Calculated properties

When monoclinic Sr₂MgAl₂In [No. 8] is calculated with r2SCAN, the calculated band gap is 0.00 eV.

We ran PBEsol on orthorhombic Ba₃SnS₄ [No. 25] (external pressure of 6 GPa) and found that its static permittivity is 17.4.

We ran r2SCAN on La2IrRh [Fm-3m] and found that its density of states within about 0.2 eV of the Fermi level is 0.506 states/eV per atom, its Drude plasma energy (mean over directions) is 3.265 eV and its resistivity times mean free path, ρλ (mean over directions) is 24.48 10⁻¹⁶ Ω m².

When Ag2La3In [P4/mmm] is calculated with r2SCAN, the Drude plasma energy (mean over directions) is 3.569 eV, the Drude plasma energy (in the basal plane) is 3.665 eV, the Drude plasma energy (along c) is 3.369 eV, the resistivity times mean free path, ρλ (mean over directions) is 18.70 10⁻¹⁶ Ω m², the resistivity times mean free path, ρλ (in the basal plane) is 17.76 10⁻¹⁶ Ω m² and the resistivity times mean free path, ρλ (along c) is 20.91 10⁻¹⁶ Ω m².